First-principles data

| formula | symmetry | system | method | remark | result |
|---|---|---|---|---|---|
| N6 Nb5 | P6₃/mcm | - | PBEsol | doubtful: the average over energy may be far from the value at the Fermi level itself, and can even change the other way | density of states within about 0.4 eV of the Fermi level 0.292 states/eV per atom |
| C3 Ta2 Zr1 | C2/m | - | revPBE | - | density of states within about 0.4 eV of the Fermi level 0.286 states/eV per atom |
| Re1 Se8 Ta1 W2 | Pmm2 | - | rSCAN | - | density of states within about 0.4 eV of the Fermi level 0.358 states/eV per atom |
| WMo2VTeO7 | Cm | - | LDA | - | density of states within about 0.4 eV of the Fermi level 0.180 states/eV per atom |
| Ti3MoAl8 | Imm2 | - | r2SCAN | - | density of states within about 0.4 eV of the Fermi level 0.515 states/eV per atom |
| Ag3 Ba2 Lu1 O6 | P4/mmm | - | PW91 | doubtful | density of states within about 0.4 eV of the Fermi level 0.115 states/eV per atom |
| Cd1 Co1 Mg1 O3 | P3m1 | - | PBEsol | - | density of states within about 0.4 eV of the Fermi level 0.385 states/eV per atom; spin polarisation near the Fermi level -82.14 %; largest spin moment on one atom 2.570 μB |
| As2 Cd1 Fe1 Na2 | P4̄m2 | (110)-layered antiferromagnetic order | PBE | doubtful | density of states within about 0.4 eV of the Fermi level 0.592 states/eV per atom |
| PbSi5C3Ge3 | P3m1 | - | SCAN | doubtful | density of states within about 0.4 eV of the Fermi level 0.253 states/eV per atom |
| C1 In2 Pt10 S1 | Pmmm | pressurized to 6 GPa | PBE | - | density of states within about 0.4 eV of the Fermi level 0.376 states/eV per atom |
| Cu7 Mo3 Ti3 | R3m | - | PBEsol | - | density of states within about 0.4 eV of the Fermi level 1.031 states/eV per atom |
| Ag2 Au4 Pd3 Sb3 | P3m1 | fixed Au₄Cu₂Pd₃Sb₃ cell | r2SCAN | - | density of states within about 0.4 eV of the Fermi level 0.445 states/eV per atom |
| Mo2 Re1 S8 Ta1 | P2/m | pressurized to 1.5 GPa | r2SCAN+D3(BJ) | - | density of states within about 0.4 eV of the Fermi level 0.532 states/eV per atom |
| Mo2 N3 W1 | P3̄m1 | +2% (0001) biaxial strain | optB88-vdW | - | density of states within about 0.4 eV of the Fermi level 0.467 states/eV per atom |
| VNbO4 | P21/c | no spin | r2SCAN | - | density of states within about 0.4 eV of the Fermi level 0.743 states/eV per atom |
| B4 N3 P1 | P3m1 | - | PBE+D3(BJ) | - | density of states within about 0.4 eV of the Fermi level 0.061 states/eV per atom |
| Mo4 S3 Te5 | Pm | +1.5% (001) biaxial strain | PBE+D3(BJ) | - | density of states within about 0.4 eV of the Fermi level 0.384 states/eV per atom; energy relative to the unstrained cell 4.862 meV/atom; mean in-plane stress, positive in tension 2.504 GPa |
| N6 Nb1 Ta5 | Cm | +0.5% (010) biaxial strain | PBE | - | density of states within about 0.4 eV of the Fermi level 0.118 states/eV per atom; energy relative to the unstrained cell 1.084 meV/atom; mean in-plane stress, positive in tension 3.244 GPa |
| BSCCO-2212 (Bi₂Sr₂CaCu₂O₈) | I4/mmm | - | AM05 | doubtful | density of states within about 0.4 eV of the Fermi level 0.169 states/eV per atom |
| Mo1 N6 Ti3 V2 | Pmm2 | fixed ZrTi₃V₂N₆ cell | WC | - | density of states within about 0.4 eV of the Fermi level 0.634 states/eV per atom |
| Pt1 Sb4 | Ccce | - | LDA | - | density of states within about 0.4 eV of the Fermi level 0.547 states/eV per atom |
| Cd1 Hg3 Mg2 O6 | P3m1 | - | r2SCAN | doubtful | density of states within about 0.4 eV of the Fermi level 0.049 states/eV per atom |
| C1 Hf2 N1 | Fd3̄m | - | PBE | - | density of states within about 0.4 eV of the Fermi level 0.220 states/eV per atom |
| Co | Fm-3m | no spin | PBEsol | - | density of states within about 0.4 eV of the Fermi level 2.166 states/eV per atom; energy relative to the ferromagnetic start 128.8 meV per Co atom |